Computed values

| crystal | space group | case | measured | functional | remark | result |
|---|---|---|---|---|---|---|
| InGaSeTe | P$\bar{6}$m2, hexagonal | - | - | DFT (LDA) | - | elastic modulus C$_{44}$ 10.99 GPa; VRH Poisson's ratio 0.271 |
| Mo2SSe3 | P-6m2 | +0.75% biaxial strain in the (0001) plane | - | HSE06@PBE | - | calculated energy gap 0.81 eV |
| AgAl | Pmmn, orthorhombic | (010)-plane biaxial strain: -1.2% | - | DFT (PBE) | doubtful | total energy per atom referenced to zero strain 1.961 meV per atom |
| Al5C3As | P63mc | - | - | PET-MAD-S 1.6 (machine-learned potential) | - | formation enthalpy -0.18 eV/atom |
| Ge$_{2}$SbAuTe$_{5}$ | P3m1, trigonal | (0001)-plane biaxial strain: +2% | - | DFT (r2SCAN) | - | calculated energy gap 0.00 eV |
| WTiSi$_{2}$ | Pmc2$_{1}$, orthorhombic | - | - | DFT (r2SCAN) | - | N(E) within ~0.2 eV of E$_{F}$ 0.659 states/eV per atom |
| corundum (Al$_{2}$O$_{3}$) | - | - | band gap = 8.8 eV (α, direct) | DFT (LDA) | - | calculated lowest direct band-gap energy E$_{dir}$ 6.410 eV |
| Li3SrAlTe4 | P-43m | -1% biaxial strain in the (001) plane | - | DFT (r2SCAN) | - | calculated lowest direct band-gap energy E$_{dir}$ 1.944 eV |
| YGaAlN$_{3}$ | P2$_{1}$, monoclinic | +2.4% [010] uniaxial strain | - | DFT (PBE) | - | average volume per atom 13.2 A^3/atom |
| InSc$_{5}$N$_{6}$ | Cm, monoclinic | - | - | WC | - | formation enthalpy -1.86 eV/atom |
| Cd$_{2}$ZnSeTe$_{2}$ | Imm2, orthorhombic | under +2.25% shear between [010] and [001] | - | DFT (LDA) | - | orientationally averaged effective hole mass (harmonic average) 0.133 m_0; total energy per atom referenced to zero strain 1.090 meV per atom; shear stress τ 0.538 GPa |
| ZnSc$_{2}$O$_{4}$ spinel | - | - | - | DFT (LDA) | - | average electron effective mass 0.44 m_0 |
| Cs$_{3}$RbPt$_{2}$Cl$_{12}$ | P$\bar{4}$m2, tetragonal | under +4.5% shear between [001] and [100] | - | DFT (PBE) | - | total energy per atom referenced to zero strain 1.103 meV per atom; shear stress τ 0.244 GPa |
| Sn$_{3}$AlN | Pm$\bar{3}$m, cubic | - | - | DFT (PBE) | - | N(E) within ~0.2 eV of E$_{F}$ 0.479 states/eV per atom |
| 3R-AgNiO2 | R-3m | - | - | DFT (PBE) | - | net magnetization 0.24 Bohr magnetons per atom |
| AsB$_{3}$O$_{6}$ | C2, monoclinic | - | - | HSE06@PBE | - | calculated energy gap 6.19 eV |
| GaSc$_{3}$N$_{4}$ | Pmmm, orthorhombic | - | - | PET-OMat-S (machine-learned potential) | without LO-TO splitting | top zone-centre optical mode 634 1/cm |
| Zr5C2As3 | R-3m | - | - | MACE-MPA-0 (machine-learned potential) | - | min. optical phonon freq. at Γ (imag. as negative) 76.01 1/cm |
| NaSrNiF$_{6}$ | P$\bar{3}$1c, trigonal | - | - | PBE+U | - | calculated gap between occupied and unoccupied bands at the sampled k-points (may overestimate the band gap, reported as 0 below 0.1 eV) 2.56 eV |
| ZrNbF$_{6}$ | I4/mmm, tetragonal | - | - | DFT (PBEsol) | - | calculated density 3.508 g/cc; average nearest-neighbour interatomic distance 2.065 Å; a-axis length 5.841 Å; c lattice constant 8.270 Å; Nb-site bond length averaged over the 6 nearest neighbours 2.067 Å |
| AuGaBr$_{4}$ | Cmmm, orthorhombic | - | - | DFT (LDA) | - | min. optical phonon freq. at Γ (imag. as negative) -35.42 1/cm |
| Hf3ZrO8 | Cmmm | at 15 GPa | - | DFT (r2SCAN) | - | maximum first-shell bond length around hafnium 2.152 Å; volume change -4.830 % |
| ScGaO$_{3}$ | R$\bar{3}$, rhombohedral | - | - | hybrid DFT (HSE06) | - | calculated energy gap 6.03 eV |
| W2MoSnS8 | P-6m2 | - | - | DFT (PBE) | - | N(E) within ~0.4 eV of E$_{F}$ 0.087 states/eV per atom |